Calculated properties

DFT (r2SCAN) predicts that a Zn atom (bonded to 5 O at 1.93 to 2.50 Å) in amorphous InGaZnO4 quenched at 270 K/ps (pristine structure from quench run 2) (remark: such values missed their lab check; a learned potential made the glass) has a nuclear quadrupole coupling constant C_Q of ⁶⁷Zn of 25.1 MHz and a quadrupolar asymmetry parameter η_Q of 0.18.